Compound & Space group & Method & Average of the 10 shortest interatomic distances from the Pd site [Å] \\
\hline
palladium cobalt nickel germanide PdCo2NiGe4 & Pm & DFT-PBEsol & 2.632 \\